Simulation summary

Within transition-state theory on r2SCAN+rVV10, the reaction WCl5 → WCl4* + Cl* at a full inhibitor layer of bis(dimethylamino)dimethylsilane (bound by SiMe2(NMe2)2 → SiC4H12N* + C2H6N*; 1.3 per nm²), less one molecule per cell, on bare W(110) (1.48 nm² cell, gas at 10 Pa) (remark: not checked against measurements; from a constrained structure, not a true saddle; other bonds change too; with estimated vibrations) is found to have a common logarithm of the rate coefficient for the reverse process (per second) at 400 °C of 5.0.